* Ru(0001)-(2×2) with 0.25 ML of O in hcp sites, surface Ru atom (bonded to O and 9 Ru, and to C of the adsorbate; 1.1 Å below the adsorbate-free surface's top heavy atom; one of 2 alike) beside intact adsorbed C2H2, surface coverage 0.99 nm⁻²: r²SCAN ΔSCF on r²SCAN+rVV10 geometries Ru 3d5/2 binding energy (referenced to the Fermi level, calibrated to one measured line) 280.12 eV, Ru 3d5/2 core-level shift with respect to the substrate line 0.12 eV, initial-state component of the Ru 3d5/2 binding energy shift with respect to the substrate line 0.12 eV, core-hole screening contribution to the Ru 3d5/2 BE shift relative to the substrate signal 0.00 eV